DFT results

We ran PBEsol ΔSCF on r²SCAN+rVV10 geometries on a Co atom (bonded to 2 C, and to 4 Co of the surface) of intact adsorbed CoCp2 on clean Co(0001) (coverage = 1.19/nm2) (remark: its lab check passed, but had no case like this; partly dissociated, with a bond stretched by over 18%; at best metastable, as a reacted form is lower; about the mean of a spin-split line; less sure for a transition metal in a compound) and found that its binding energy offset of the cobalt 2p3/2 photoemission peak from the substrate's own peak is -0.64 eV.